With DFT-PBE, we obtain for ordered SrHf<sub>0.5</sub>Zr<sub>0.5</sub>O<sub>3</sub> in I4/m a m<sub>e</sub>* of 0.65 m₀.

With DFT (r2SCAN), we obtain for ordered Cd<sub>0.5</sub>Zn<sub>0.5</sub>S in P3m1 (-2.4% biaxial strain in the (10-10) plane) a m<sub>e</sub>* of 0.18 m₀.

With DFT-PBEsol, we obtain for GeO<sub>8</sub>Ti<sub>3</sub> in C2 (remark: doubtful) a m<sub>e</sub>* of 1.32 m₀.

Calculations on rutile TiO2 in P42/mnm (+3.6% shear strain between [110] and [001]) with WC (remark: doubtful) yield a m<sub>e</sub>* of 0.83 m₀. In experiments on unstrained TiO2 (anatase, I41/amd), the electron mass is 1 m_e (smallest effective mass, slightly oxygen-deficient).

Calculations on hafnium orthosilicate (HfSiO<sub>4</sub>) in P-6m2 with DFT-PBEsol yield a m<sub>e</sub>* of 0.65 m₀.

With DFT (r2SCAN), we obtain for In<sub>3</sub>N<sub>8</sub>Sc<sub>4</sub>Y in Pm (+1.6% biaxial strain in the (001) plane, other dimensions held) a m<sub>e</sub>* of 0.47 m₀.

With DFT-PBEsol, we obtain for BaSnTe<sub>2</sub> in R-3m a m<sub>e</sub>* of 0.19 m₀.

With DFT (r2SCAN), we obtain for AlInO<sub>3</sub> in R-3 a m<sub>e</sub>* of 0.30 m₀.